Calculated properties

At the r2SCAN+rVV10 level, the reaction O-AlH2(NEtMe2)* + NH3 → O-AlH(NH2)(NEtMe2)* + H2 (co-reactant's ligand exchange; following O-H* + AlH3(NEtMe2) → O-AlH2(NEtMe2)* + H2; the grafted Al is bonded to one O of the surface) on α-cristobalite SiO2(101) with 4.9 single silanols per nm² (1.63 nm² cell) shows a zero-point energy correction to the activation barrier from the adsorbed state of -0.05 eV, a zero-point correction to E_TS − E(separated reactants) of 0.07 eV, a zero-point correction to the adsorption energy of the unreacted molecule of 0.12 eV and a change in zero-point energy from isolated reactants to isolated products of -0.16 eV.
According to r2SCAN+rVV10, the etch step (*N)2SiF2 + HF(g) + HF(g) → (*N)SiF3 + *NH + HF(g) (HF breaking the Si-N back bond, with a second HF as the proton's relay; once the site has reacted with 1 HF; the site also has a dative bond to *NH2) on β-Si3N4(0001) terminated with 6.0 NH2/nm² and 6.0 NH/nm² (surface area of 1.50 nm² per cell) (remark: the saddle covers only a later part of the step) has a zero-point correction to the activation barrier from the adsorbed state of 0.00 eV and a zero-point contribution to the energy of the transition state above the separated reactants of 0.17 eV.